We ran DFT (r2SCAN) on Si dangling bond with two N and one O back bonds near the Si(001)/Si₂N₂O interface (3.5 Å into the amorphous Si2N2O from interface 1, total charge 0, reaction: Si• + H2 → Si-H + H) (remark: one path at one site in one model; not checked against measurements) and found that its formation energy of the initial state from the neutral dangling bond and gas-phase H₂ is 0.59 eV, its energy of the transition state with respect to the neutral dangling bond plus free H₂ is 0.83 eV, its final-state energy on the reaction path, measured from the unreacted neutral dangling bond and isolated H₂ is 0.75 eV and its reaction energy for infinitely separated reactants and products is 0.58 eV. When a surface N atom (bonded to 5 Ti, and to Ga of the adsorbate; level with the adsorbate-free surface's top heavy atom) beside intact adsorbed GaMe3 on bare TiN(100) (coverage 0.86 per nm²) is calculated with r2SCAN+rVV10, the minimum N–Ti bond length is 2.17 angstrom, the maximum N–Ti bond length is 2.18 angstrom and the d(N–Ga_ads) is 2.07 angstrom.